According to DFT (PBEsol), the (10-11) surface of Ru2Rh in P-3m1 (9.2 Å film) has a surface energy σ of 3.20 J/m².

At the DFT (r2SCAN) level, Ag2GeTe3(110) in Cmc2_1 (6.6 Å film) shows a surface energy σ of 0.21 J/m².

At the hybrid DFT (HSE06) level, Sc3RuAl3Sn2(10-10) in P-62m (18.0 Å film) (remark: doubtful: it includes the strain energy of another functional's geometry) shows a surface energy σ of 1.20 J/m².

According to AM05, RbKSb2S4(100) in C2 (19.0 Å film) (remark: doubtful: it includes the strain energy of another functional's geometry) has a surface energy σ of 0.24 J/m².

At the DFT (LDA) level, Ga2NP(010) in Cm (7.0 Å film) (remark: doubtful: it includes the strain energy of another functional's geometry) shows a surface energy σ of 0.95 J/m².

At the DFT (r2SCAN) level, PtNi2(100) in C2/m (3.9 Å film) shows a surface energy σ of 2.10 J/m².

At the PET-MAD-S 1.6 (machine-learned potential) level, PbF3(001) in Fm-3m (13.5 Å film) shows a surface energy σ of 0.19 J/m².

At the SOGGA level, BaCuZn2(11-20) in R-3m (6.4 Å film) (remark: doubtful: it includes the strain energy of another functional's geometry) shows a surface energy σ of 0.88 J/m².

At the PET-OMat-S (machine-learned potential) level, Sr2ZnO3(001) in C2/c (5.9 Å film) shows a surface energy σ of 0.93 J/m².

According to DFT (r2SCAN), Fe5Ga(100) in Cmmm (3.9 Å film) has a surface energy σ of 2.19 J/m².

According to DFT (r2SCAN), PdNi4S8(001) in F-43m (9.4 Å film) has a surface energy σ of 0.41 J/m².

According to hybrid DFT (HSE06), the (001) surface of CoGa2Al6 in Immm (18.7 Å film) (remark: doubtful: it includes the strain energy of another functional's geometry) has a surface energy σ of 0.97 J/m².

At the r2SCAN+D3(BJ) level, MgTiN2(10-10) in R-3m (5.2 Å film) shows a surface energy σ of 3.40 J/m².

At the TPSS level, IrSbP(010) in P2_1/c (6.2 Å film) (remark: doubtful: it includes the strain energy of another functional's geometry) shows a surface energy σ of 1.22 J/m².

According to DFT (PBEsol), BeZnGe2As4(100) in I-4 (11.0 Å film) has a surface energy σ of 1.00 J/m².

According to DFT (LDA), BaMgBiH(100) in P4/nmm (9.4 Å film) (remark: doubtful: it includes the strain energy of another functional's geometry) has a surface energy σ of 0.65 J/m².

At the DFT (PBEsol) level, CuGeAsS(11-20) in R3m (9.6 Å film) shows a surface energy σ of 0.62 J/m².

At the DFT (LDA) level, the (11-20) surface of GaAlAs2 in P-3m1 (5.6 Å film) (remark: doubtful: it includes the strain energy of another functional's geometry) shows a surface energy σ of 0.80 J/m².

At the hybrid DFT (HSE06) level, the (110) surface of Cs2KRhF6 in Fm-3m (9.6 Å film) shows a surface energy σ of 0.36 J/m².

According to DFT (r2SCAN), BaCu2Al(11-20) in R-3m (12.8 Å film) has a surface energy σ of 0.92 J/m².

According to HSE12s+SOC, RbLiHgF6(11-20) in P312 (10.8 Å film) (remark: doubtful: it includes the strain energy of another functional's geometry) has a surface energy σ of -0.10 J/m².

According to hybrid DFT (HSE06), Y6AsN2S2(110) in C2/m (10.6 Å film) (remark: doubtful: it includes the strain energy of another functional's geometry) has a surface energy σ of 1.04 J/m².

At the DFT (PBEsol) level, Rb4IrO4(100) in I4/m (4.1 Å film) (remark: not the ground state) shows a surface energy σ of 0.40 J/m².

According to WC, Hf2Zr7(10-10) in P-62m (22.4 Å film) (remark: doubtful: it includes the strain energy of another functional's geometry) has a surface energy σ of 1.92 J/m².

At the PET-OMat-S (machine-learned potential) level, Cs2PdSb2(010) in Cmcm (7.5 Å film) shows a surface energy σ of 0.11 J/m².

At the PET-OMAD-S (machine-learned potential) level, Sr2CaAg3(10-10) in P-3m1 (9.3 Å film) shows a surface energy σ of 0.57 J/m².

According to MS0, SnPtO4(010) in Cmmm (13.2 Å film) (remark: doubtful: it includes the strain energy of another functional's geometry) has a surface energy σ of 1.20 J/m².

According to DFT (r2SCAN), EuRhSi3(100) in I4mm (4.2 Å film) (remark: doubtful: it includes the strain energy of another functional's geometry) has a surface energy σ of 1.24 J/m².

According to SevenNet-0 (machine-learned potential), the (100) surface of SrMgPdSi2 in I-4m2 (8.5 Å film) has a surface energy σ of 0.70 J/m².

According to DFT (r2SCAN), TaFeGe(11-20) in P6_3mc (6.1 Å film) has a surface energy σ of 1.98 J/m².

According to DFT (r2SCAN), AgZn2Ga(11-20) in R3m (8.7 Å film) (remark: doubtful: it includes the strain energy of another functional's geometry) has a surface energy σ of 0.74 J/m².

At the hybrid DFT (HSE06) level, Y3CuO(100) in Cmcm (7.1 Å film) (remark: doubtful: it includes the strain energy of another functional's geometry) shows a surface energy σ of 1.10 J/m².